compound & case & functional & remark & result \\
\hline
gaseous SeEtCl & name: chloro(ethyl)selenium & B2GP-PLYP-D3(BJ)//ωB97X-D3(BJ) & not checked against measurements; spin-contaminated & vertical detachment energy of the anion 2.91 eV \\
gaseous TaOCl & name: chlorooxotantalum & ωB97M-V//ωB97X-D3(BJ) & not checked against measurements & vertical detachment energy of the anion 2.03 eV \\
gaseous Zr(NH2)(NMe2) & name: amido(dimethylamido)zirconium & B2GP-PLYP-D3(BJ)//ωB97X-D3(BJ) & not checked against measurements; spin-contaminated & vertical detachment energy of the anion 0.46 eV \\
gaseous RuO2(OH) & name: hydroxodioxoruthenium & B2GP-PLYP-D3(BJ)//ωB97X-D3(BJ) & not checked against measurements; spin-contaminated; an electronic state is unsure & vertical detachment energy of the anion 3.68 eV \\
gaseous ZrF & name: zirconium monofluoride & PBE0-D3(BJ)//ωB97X-D3(BJ) & not checked against measurements & vertical detachment energy of the anion 1.02 eV \\
gaseous Zr(NMe2)(OH) & name: (dimethylamido)(hydroxo)zirconium & CCSD(T)//ωB97X-D3(BJ) & not checked against measurements & vertical detachment energy of the anion 0.70 eV \\
gaseous AuMe3(PMe3) & name: trimethyl(trimethylphosphine)gold & B2GP-PLYP-D3(BJ)//ωB97X-D3(BJ) & not checked against measurements; the ion is at best metastable & negative-ion vertical detachment energy (ion made up of loosely held fragments) 1.76 eV \\
gaseous SiH3(Me-amd) & name: (N,N'-dimethylacetamidinato)silane & PBE0-D3(BJ)//ωB97X-D3(BJ) & not checked against measurements; the ion is at best metastable & vertical detachment energy of the anion 0.78 eV \\
gaseous CHF2Br & name: bromodifluoromethane & B2GP-PLYP-D3(BJ)//ωB97X-D3(BJ) & not checked against measurements; not a one-electron transition, so may not be a spectrum's first strong band & negative-ion vertical detachment energy (ion made up of loosely held fragments) 3.77 eV \\
gaseous Ti(SH)2 & name: bis(sulfanyl)titanium & ωB97M-V//ωB97X-D3(BJ) & not checked against measurements; a ground state's spin is unsure; not a one-electron transition, so may not be a spectrum's first strong band & vertical detachment energy of the anion 1.44 eV \\
gaseous nPrSH & name: 1-propanethiol & ωB97M-V//ωB97X-D3(BJ) & not checked against measurements; spin-contaminated; the ion is at best metastable & negative-ion vertical detachment energy (ion made up of loosely held fragments) 2.44 eV \\
gaseous Ru(acac)(CO) & name: (acetylacetonato)(carbonyl)ruthenium & B2GP-PLYP-D3(BJ)//ωB97X-D3(BJ) & not checked against measurements; a ground state's spin is unsure; not a one-electron transition, so may not be a spectrum's first strong band & vertical detachment energy of the anion 2.03 eV \\
gaseous SiF3(OiPr) & name: trifluoro(isopropoxy)silane & ωB97M-V//ωB97X-D3(BJ) & not checked against measurements; the ion is at best metastable & vertical detachment energy of the anion 1.85 eV \\
gaseous WOCl2 & name: dichlorooxotungsten & ωB97M-V//ωB97X-D3(BJ) & not checked against measurements & vertical detachment energy of the anion 2.10 eV \\
gaseous RhF2(NH2) & name: amidodifluororhodium & ωB97M-V//ωB97X-D3(BJ) & not checked against measurements & vertical detachment energy of the anion 3.19 eV \\
gaseous GeH2(C2H4) & name: (ethylene)dihydridogermanium & CCSD(T)//ωB97X-D3(BJ) & not checked against measurements; spin-contaminated & anion VDE (rearranged anion structure) 1.17 eV \\